{"formula": "Al0.25Ga0.75N(0001) with an overlayer of Al2O3", "case": "Ga atom (bonded to 3 N at 1.87 Å; 2.4 Å from the defect's centre; 5.9 Å into the Al0.25Ga0.75N from the interface at the Ga face (0001) of Al0.25Ga0.75N) at an N vacancy (charge +3; 6.1 Å into the Al0.25Ga0.75N from the interface at the N face (000-1) of Al0.25Ga0.75N) in a stack", "xc": "HSE", "remark": "one small model of the interface; the glass has partly ordered", "intrinsic-atomic-orbital (IAO) charge of Ga (ground state) [e]": 0.89}
{"formula": "GaN(1-100) with an overlayer of SiO2", "case": "Ga atom (bonded to 1 O at 1.81 Å and 3 N at 1.96 to 1.99 Å; 0.6 Å into the GaN from the interface) in a stack", "xc": "HSE", "remark": "one small model of the interface", "intrinsic-atomic-orbital (IAO) charge of Ga (ground state) [e]": 0.96}
{"formula": "GaN capped with Si3N4 on its polar surfaces", "case": "Ga atom (bonded to 1 H at 1.61 Å and 3 N at 1.95 to 1.97 Å; 0.6 Å into the GaN from the interface at the Ga face (0001) of GaN) in a stack", "xc": "HSE", "remark": "one small model of the interface", "intrinsic-atomic-orbital (IAO) charge of Ga (ground state) [e]": 0.71}
{"formula": "amorphous HfO2 on amorphous InGaZnO4", "case": "Ga atom (bonded to 5 O at 1.84 to 2.11 Å; 6.9 Å into the amorphous InGaZnO4 from the interface) in a stack", "xc": "HSE", "remark": "one small model of the interface", "intrinsic-atomic-orbital (IAO) charge of Ga (ground state) [e]": 1.06}
{"formula": "a-Al2O3 on a-InGaZnO4", "case": "Ga atom (bonded to 5 O at 1.87 to 2.03 Å; 5.6 Å into the amorphous InGaZnO4 from the interface) in a stack", "xc": "HSE", "remark": "one small model of the interface", "intrinsic-atomic-orbital (IAO) charge of Ga (ground state) [e]": 1.02}
{"formula": "Al0.25Ga0.75N coherently grown on (0001)-oriented GaN", "case": "Ga atom (bonded to 1 H at 1.84 Å and 4 N at 1.98 to 2.04 Å; bonded to the added H; 4.2 Å into the Al0.25Ga0.75N from the interface at the Ga face (0001) of GaN) (the higher in binding energy of 2 such) at interstitial H (charge -1; 4.8 Å into the Al0.25Ga0.75N from the interface at the Ga face (0001) of GaN) in a stack", "xc": "HSE", "remark": "one small model of the interface; the alloy is an ordered stand-in", "intrinsic-atomic-orbital (IAO) charge of Ga (ground state) [e]": 0.82}
{"formula": "amorphous SiO2 on (-201) β-Ga2O3", "case": "Ga atom (bonded to 5 O at 1.82 to 2.16 Å; 0.4 Å into the β-Ga2O3 from the interface) in a stack", "xc": "HSE", "remark": "one small model of the interface", "intrinsic-atomic-orbital (IAO) charge of Ga (ground state) [e]": 1.16}
{"formula": "pseudomorphic In0.5Ga0.5P on GaAs(001)", "case": "Ga atom (bonded to 4 P at 2.39 Å; 7.8 Å into the In0.5Ga0.5P from the interface) in a stack", "xc": "HSE", "remark": "one small model of the interface; the alloy is an ordered stand-in", "intrinsic-atomic-orbital (IAO) charge of Ga (ground state) [e]": 0.16}
{"formula": "amorphous HfO2 on amorphous InGa3Zn2O8", "case": "Ga atom (bonded to 3 O at 1.82 to 1.86 Å and 1 N at 1.91 Å; bonded to the added N; 6.6 Å into the amorphous InGa3Zn2O8 from the interface) at an O vacancy with added N (charge 0; spin moment 1 μB; 6.4 Å into the amorphous InGa3Zn2O8 from the interface) in a stack", "xc": "HSE", "remark": "one small model of the interface", "intrinsic-atomic-orbital (IAO) charge of Ga (ground state) [e]": 1.02}
{"formula": "Al2O3 on cation-terminated In0.5Ga0.5As(001)", "case": "Ga atom (bonded to 2 O at 1.90 to 1.93 Å and 2 As at 2.42 to 2.47 Å; 1.0 Å into the In0.5Ga0.5As from the interface) in a stack", "xc": "HSE", "remark": "one small model of the interface; the alloy is an ordered stand-in", "intrinsic-atomic-orbital (IAO) charge of Ga (ground state) [e]": 0.61}
{"formula": "Al0.25Ga0.75N capped with Si3N4 on its polar surfaces", "case": "Ga atom (bonded to 1 H at 1.61 Å and 3 N at 1.96 to 1.98 Å; 0.6 Å into the Al0.25Ga0.75N from the interface at the metal face (0001) of Al0.25Ga0.75N) in a stack", "xc": "HSE", "remark": "one small model of the interface", "intrinsic-atomic-orbital (IAO) charge of Ga (ground state) [e]": 0.70}
{"formula": "amorphous HfO2 on amorphous InGaZn4O7", "case": "Ga atom (bonded to 3 O at 1.84 to 1.94 Å and 1 N at 1.86 Å; bonded to the added N; 0.2 Å into the amorphous HfO2 from the interface) at an O vacancy with 2 N in place of 2 O beside it (charge +2; 0.8 Å into the amorphous InGaZn4O7 from the interface) in a stack", "xc": "HSE", "remark": "one small model of the interface; includes a wider rearrangement of the stack; atoms move off their sites", "intrinsic-atomic-orbital (IAO) charge of Ga (ground state) [e]": 0.89}
{"formula": "As-terminated GaAs(001) capped with Al2O3", "case": "Ga atom (bonded to 4 As at 2.45 to 2.46 Å; 8.2 Å into the GaAs from the interface) in a stack", "xc": "HSE", "remark": "one small model of the interface", "intrinsic-atomic-orbital (IAO) charge of Ga (ground state) [e]": 0.08}
{"formula": "GaN(0001) with an overlayer of Al2O3", "case": "Ga atom (bonded to 1 O at 1.90 Å and 3 N at 1.94 to 1.95 Å; 0.9 Å into the GaN from the interface at the Ga face (0001) of GaN) in a stack", "xc": "HSE", "remark": "one small model of the interface; the glass has partly ordered", "intrinsic-atomic-orbital (IAO) charge of Ga (ground state) [e]": 0.94}
{"formula": "a-Al2O3 on a-In3GaZn2O8", "case": "Ga atom (bonded to 4 O at 1.81 to 1.90 Å; 2.5 Å from the defect's centre; 3.3 Å into the amorphous In3GaZn2O8 from the interface) at an O vacancy (charge +2; 2.8 Å into the amorphous In3GaZn2O8 from the interface) in a stack", "xc": "HSE", "remark": "one small model of the interface; includes a wider rearrangement of the stack; atoms move off their sites", "intrinsic-atomic-orbital (IAO) charge of Ga (ground state) [e]": 1.06}
{"formula": "amorphous SiO2 on amorphous InGaZnO4 (model 2)", "case": "Ga atom (bonded to 5 O at 1.87 to 2.02 Å; 1.1 Å into the amorphous InGaZnO4 from the interface) in a stack", "xc": "HSE", "remark": "one small model of the interface", "intrinsic-atomic-orbital (IAO) charge of Ga (ground state) [e]": 1.05}